Calculated properties

LAK on r²SCAN geometries predicts that an H atom (neighbours Zn at 1.74 Å (which has 4 O), In at 1.85 Å (4 O); nearest O at 2.42 and 2.50 Å) at an O vacancy with one H 2.4 Å away (charge -1; as H on metal; the missing O was bonded to 2 Ga and 1 Zn; the metals nearest to the vacant site are Zn at 1.4 Å, Ga at 1.4 Å, Ga at 2.0 Å, Zn at 3.4 Å and Zn at 3.7 Å) in amorphous InGaZnO4 generated with a cooling rate of 3 K/ps (remark: such values missed their lab check, which had only other elements; a learned potential made the glass; it may ionize in a larger cell; metals trap two of the electrons, and in HSE06 such forms are almost never as stable as charge +1; the sign means little, as η is near 1) has a ²H C_Q of 0.040 MHz and an EFG asymmetry parameter η of 0.91.

LAK on r²SCAN geometries predicts that an H atom (neighbours In at 1.74 Å (which has 4 O); nearest O at 2.62 and 2.71 Å) at an O vacancy holding two H (charge 0; as two H on metals; the missing O was bonded to 1 In and 2 Zn; nearest metals Zn at 2.0 Å, In at 2.1 Å, Zn at 2.3 Å, In at 3.4 Å and In at 3.4 Å) in a-In-Zn-O (cation ratio In:Zn = 2:1) (remark: such values missed their lab check, which had only other elements; a learned potential made the glass) has a ²H C_Q of 0.064 MHz and an EFG asymmetry parameter η of 0.08.

DFT-r2SCAN gives an H atom (neighbours In at 1.77 Å (which has 3 O), Ga at 1.85 Å (4 O); nearest O at 2.44 and 2.46 Å; H at 2.19 Å) at an O vacancy holding two H (charge 0; as two H on metals; the missing O was bonded to 1 In and 2 Ga; nearest metals In at 1.9 Å, Ga at 2.0 Å, Ga at 2.5 Å, Ga at 3.2 Å and Ga at 3.6 Å) in amorphous 2:3:1 indium-gallium-zinc oxide (remark: such values missed their lab check, which had only other elements; a learned potential made the glass; includes a lasting rearrangement of the glass) a ²H C_Q of 0.072 MHz and an EFG asymmetry parameter η of 0.13.

LAK on r²SCAN geometries predicts that an H atom (neighbours Ga at 1.52 Å (which has 3 O); nearest O at 2.63 and 2.72 Å) at an O vacancy holding one H (charge -1; as H on metal; the missing O was bonded to 1 In and 2 Ga; nearest metals Ga at 1.8 Å, In at 2.1 Å, Ga at 2.1 Å, Ga at 3.4 Å and Ga at 3.6 Å) in a-In-Ga-O (cation ratio In:Ga = 1:5) (remark: such values missed their lab check, which had only other elements; a learned potential made the glass; metals trap two of the electrons, and in HSE06 such forms are almost never as stable as charge +1) has a ²H C_Q of 0.092 MHz and an EFG asymmetry parameter η of 0.05.

HSE06 on r²SCAN geometries gives an H atom (neighbours Ga at 1.59 Å (which has 4 O), Zn at 1.93 Å (3 O); nearest O at 2.69 and 2.77 Å) at an O vacancy holding one H (charge -1; as H on metal; the missing O was bonded to 1 In, 1 Ga and 1 Zn; nearest metals In at 1.6 Å, Zn at 1.9 Å, Ga at 2.1 Å, Ga at 3.1 Å and Ga at 3.3 Å) in amorphous 1:2:1 indium-gallium-zinc oxide (remark: such values missed their lab check, which had only other elements; a learned potential made the glass; it may ionize in a larger cell; metals trap two of the electrons, and in HSE06 such forms are almost never as stable as charge +1; includes a lasting rearrangement of the glass) a ²H C_Q of 0.074 MHz and an EFG asymmetry parameter η of 0.19.